First-principles data

Task: estimate the r2SCAN+rVV10 result for KLiHgTe2 [I-4m2, tetragonal].
Answer: nearest-neighbour Hg–Te distance 2.86 Å, nearest-neighbour Li–Te distance 2.86 Å and nearest-neighbour K–Te distance 3.75 Å

Q: What does r2SCAN give for MoCr5Rh6 [P2/m, monoclinic]?
A: The shortest Cr–Cr distance is 2.63 Å, the nearest-neighbour Cr–Rh distance is 2.65 Å and the nearest-neighbour Mo–Rh distance is 2.65 Å.

Q: What does r2SCAN give for ErAgPb [P-62m, hexagonal]?
A: The nearest-neighbour Ag–Pb distance is 2.86 Å and the nearest-neighbour Er–Pb distance is 3.16 Å.

Task: estimate the r2SCAN result for CuGe12Si16P3 [P1, triclinic].
Answer: nearest-neighbour Cu–P distance 2.22 Å, nearest-neighbour Cu–Si distance 2.27 Å, nearest-neighbour Si–P distance 2.29 Å, shortest P–P distance 2.30 Å, nearest-neighbour Cu–Ge distance 2.33 Å and shortest Si–Si distance 2.33 Å

Task: estimate the r2SCAN result for Ba2Zn3Si [Fmmm].
Answer: nearest-neighbour Zn–Si distance 2.47 Å and nearest-neighbour Ba–Zn distance 3.46 Å

Q: What does r2SCAN+rVV10 give for K3CeU3Te8 [R-3m]?
A: The nearest-neighbour U–Te distance is 3.13 Å, the nearest-neighbour Ce–Te distance is 3.21 Å and the nearest-neighbour K–Te distance is 3.49 Å.

Q: What does r2SCAN+U give for Sr2AgPuO6 [C2/m, monoclinic]?
A: The nearest-neighbour Pu–O distance is 1.99 Å, the nearest-neighbour Ag–O distance is 2.31 Å and the nearest-neighbour Sr–O distance is 2.48 Å.

Task: estimate the r2SCAN result for FeCo8Ir2 [C2/m].
Answer: shortest Co–Co distance 2.43 Å, nearest-neighbour Co–Ir distance 2.51 Å and nearest-neighbour Fe–Co distance 2.51 Å